Calculated properties

With r²SCAN, we obtain for Zn at the Σ13 (510)[001] STGB in bcc Mo (one solute atom per 0.76 nm²) (remark: not checked against measurements) an E$_{seg}$^FS (substitutional site in bulk Mo → most stable site on either fracture surface, negative = bound) of -1.89 eV.